DFT-r2SCAN run on amorphous Ga2O3 (a-Ga2O3), Ga atom (with a share of the trapped electrons; neighbours O at 1.88, 1.91 and 1.95 Å; nearest metal Ga at 2.51 Å; 3.58 Å from the defect) at interstitial H (charge -1; as a hydroxyl; nearest metals Ga at 2.4 Å, Ga at 2.6 Å, Ga at 2.7 Å, Ga at 2.8 Å and Ga at 2.9 Å) (remark: such values missed their lab check; a learned potential made the glass; metals trap two of the electrons, and in HSE06 such forms are almost never as stable as charge +1; includes a lasting rearrangement of the glass; the sign means little, as η is near 1) finished: ⁷¹Ga QCC (C_Q) = 25.2 MHz, electric-field-gradient (EFG) asymmetry η = 0.96
r2SCAN with semicore states run on amorphous InGaZnO4 (cooled at 3 K/ps), Ga atom (bonded to 5 O at 1.83 to 2.06 Å), defect-free, quenched sample 4 (remark: such values missed their lab check; a learned potential made the glass) finished: ⁷¹Ga QCC (C_Q) = 22.6 MHz